Compound  Symmetry  Case  Method  Result
EuTaS4  C2/c  -  SevenNet-0 (machine-learned potential)  lowest ω_opt(Γ) (< 0 if imaginary) 44.22 1/cm
Hf4Se2TeS5  #8  -  rVV10  lowest ω_opt(Γ) (< 0 if imaginary) 50.78 1/cm
RhPt5  Cmmm  -  HSEsol  lowest ω_opt(Γ) (< 0 if imaginary) 105.3 1/cm
Ti2N2S  #36  +1% uniaxial strain parallel to [001]  r2SCAN meta-GGA  lowest ω_opt(Γ) (< 0 if imaginary) 76.92 1/cm; average high-frequency dielectric constant 7.159; polarization-averaged long-wavelength refractive index 2.676
Na2Zn2GeSn  P-6m2  -  PET-OMat-S (machine-learned potential)  lowest ω_opt(Γ) (< 0 if imaginary) -41.72 1/cm
HfTiRu3  P4mm  -  PET-OMat-S (machine-learned potential)  lowest ω_opt(Γ) (< 0 if imaginary) 11.65 1/cm
Nb2MoSiGe5  C2  -  DFT (PBEsol)  lowest ω_opt(Γ) (< 0 if imaginary) 111.2 1/cm
Hf2ZrS  #63  -  HSE06 hybrid DFT  lowest ω_opt(Γ) (< 0 if imaginary) 71.24 1/cm